- Hf<sub>2</sub>Si<sub>3</sub>C<sub>5</sub> (space group R3m): PET-MAD-S 1.6 (machine-learned potential) volume 13 Å³ per atom